Calculated properties

- monoclinic Pt3Si (space group C2/m): revTPSS net spin moment 0.00 Bohr magnetons per atom
- tetragonal K4SeBr2 (space group I4_1/amd): r²SCAN+rVV10 net spin moment 0.00 Bohr magnetons per atom
- trigonal Sc2Pd3Ga (space group P-3m1): r²SCAN net spin moment 0.00 Bohr magnetons per atom
- CuAu-type MgIn: r²SCAN+rVV10 net spin moment 0.00 Bohr magnetons per atom
- hexagonal CaZn5 (space group P6/mmm): r²SCAN net spin moment 0.00 Bohr magnetons per atom
- tetragonal DyNi2P2 (space group I4/mmm): GGA-PBEsol (remark: 4f moments left out) net spin moment 0.00 Bohr magnetons per atom
- rhombohedral Bi14Te13Se8 (space group R-3): r²SCAN+rVV10 net spin moment 0.00 Bohr magnetons per atom
- monoclinic CaNb4O8 (space group Cm): r²SCAN net spin moment 0.00 Bohr magnetons per atom
- tetragonal CaBe8Cd7Sn16P32 (space group P-4): r²SCANh net spin moment 0.00 Bohr magnetons per atom
- orthorhombic Y5Ge6 (space group Cmmm): r²SCAN net spin moment 0.00 Bohr magnetons per atom
- rhombohedral Zn2Fe3CrO8 (space group R-3m): r²SCAN+U net spin moment 0.86 Bohr magnetons per atom
- CuMnZrS4 (space group Imma): r²SCAN net spin moment 0.57 Bohr magnetons per atom
- monoclinic SrMnGe2O6 (space group C2/c): r²SCAN+U net spin moment 0.00 Bohr magnetons per atom
- rhombohedral Bi3AsSe3 (space group R3m): r²SCAN net spin moment 0.00 Bohr magnetons per atom
- tetragonal Ta4GeB (space group P4/mcc): r²SCAN+rVV10 net spin moment 0.00 Bohr magnetons per atom
- Sc4AsS2 (space group Pnma): r²SCAN net spin moment 0.00 Bohr magnetons per atom